DFT results

Within r2SCAN+rVV10, tetrakis(dimethylamido)hafnium adsorbed on TiN(111) surface with 1 ML of F at the lattice positions of the next N layer (0.93 nm² cell) is found to have a shortest distance from the molecule's Hf to the surface's F of 3.45 Å and a Q_Bader(adsorbate) of 0.08 e.